formula & symmetry & system & functional & remark & result \\
\hline
WMoSe4 & C2/m & sheet, 1 layer & PBE+D3(BJ) & - & conduction band minimum below the vacuum level 3.7 eV \\
dicobalt carbide (Co2C) & Pnnm & (001) face, 7.1 Å thick layer & GGA-PBE & doubtful: it includes the strain energy of another functional's geometry & surface energy per unit area 2.8 J/m2 \\